Calculated properties

zinc-blende MgSe was studied in the relaxation of a second structure type (r²SCAN), where its calculated change of the functional's gap to the rock-salt form equals -0.86 eV and its change of volume to the rock-salt form equals -22.1 %.